Calculations on a defect pair of silicon substituting for indium and the oxygen self-interstitial (Si_In–O_i) in cubic In2O3 (charge +1, C1 symmetry, atom: the defect's O, with 1 O and 1 Si as neighbours) with DFT (r2SCAN) yield an O–O–Si bond angle of 122 °.